Calculated properties

rutile TiO2 with 1 Mg for Ti and 1 O vacancy in 8 formula units, lowest arrangement found, (001) film at +2% biaxial strain, space group Cm, the ideal rutile cell's axes a ≤ b, single domain at 0 K and fixed strain | LDA (remark: the same calculation in r2SCAN+rVV10 missed its lab check; functionals disagree on whether it's polar; undoped rutile TiO2 comes out much too soft) | ⟨ε$_{s}$⟩: 83.4 | total (electronic + ionic) out-of-plane dielectric constant: 107 | static dielectric constant ε$_{0}$ in the a direction: 71.5 | static relative permittivity along the b axis: 71.5 | static dielectric tensor component ε$_{cc}$: 107
gas-phase reaction BiCl2(OtBu) → BiCl2 + OtBu | CCSD(T)//PBE0-D3(BJ) (remark: not checked against measurements) | ΔH$_{diss}$(298 K) of the bond: 264.3 kJ mol⁻¹
amorphous InGaZnO$_{4}$, Ga atom (neighbours O at 1.81, 1.85 and 1.87 Å; nearest metal Ga at 3.10 Å; 1.8 Å from the defect) with the most spin in its sphere at an O vacancy (charge +1; the missing O was bonded to 1 In, 1 Ga and 2 Zn; nearest metals Ga at 1.8 Å, Zn at 2.1 Å, Zn at 2.1 Å, In at 2.7 Å and In at 3.2 Å) | LAK on r2SCAN geometries (remark: a learned potential made the glass; this form is never the stable one in HSE06) | s contribution to the local spin moment in the PAW sphere: 0.063 electrons | p-orbital spin population in the atom's PAW sphere: 0.076 electrons | d contribution to the atomic spin moment inside the PAW sphere: 0.012 electrons
layer of adsorbed COD on the Ru(0001) slab, 1.59 nm² cell, cod: 1,5-cyclooctadiene | rev-vdW-DF2 (remark: not checked against measurements; a forced packing, past saturation) | average adsorption energy per adsorbate at a coverage of 3.8 nm⁻² (negative if bound): -1.21 eV | average adsorption energy per adsorbate at a coverage of 4.4 nm⁻² (negative if bound): -0.34 eV
low quartz (silica), cadmium atom occupying a silicon lattice site, in its lowest form at each charge | r2SCAN (remark: a doubtful state; depends on the cell's size; not checked against measurements) | algebraically smallest eigenvalue of P$_{ij}$, the elastic dipole tensor, in the 0 charge state (positive if the crystal expands): -15.3 eV | intermediate principal elastic dipole component, charge 0 (sign convention: positive = expansive): 1.7 eV | largest eigenvalue of the defect force-dipole tensor at charge 0 (positive when the defect expands the lattice): 16.4 eV
amorphous Ga2O3, O atom (neighbours Ga at 1.84 Å (which has 3 O), Ga at 1.88 Å (5 O), Ga at 1.98 Å (3 O); 2.39 Å from the defect) at an O vacancy holding one H (charge 0; as H on metal; the missing O was bonded to 3 Ga; nearest metals Ga at 2.2 Å, Ga at 2.4 Å, Ga at 2.6 Å, Ga at 3.1 Å and Ga at 3.3 Å) | HSE06 on r2SCAN geometries (remark: a learned potential made the glass; this form is never the stable one in HSE06) | s contribution to the local spin moment in the PAW sphere: 0.010 electrons | p-orbital spin population in the atom's PAW sphere: 0.048 electrons
gaseous FeCpMe(CO), name: carbonyl(cyclopentadienyl)(methyl)iron | ωB97M-V//ωB97X-D3(BJ) (remark: not checked against measurements) | vertical ionization potential: 7.50 eV | vertical EA: 0.72 eV | electron affinity E(optimized neutral) − E(optimized anion): 0.95 eV | VDE (anion): 1.12 eV
H-covered 4H-SiC(0001) with bilayer steps, apart from the reacting sites, reaction Cl* + H* → HCl(g) (recombinative desorption) at an atom of a step's edge and the lower terrace's nearest (C-Cl and Si-H), 2.62 nm² cell | HSE06-D3(BJ)//r2SCAN+rVV10 (remark: r2SCAN+rVV10 missed its lab check on barriers) | ΔE‡: 2.65 eV | reverse barrier from an intermediate: 0.33 eV | effective energy barrier including the desorption step (largest climb from any state to any later state): 2.71 eV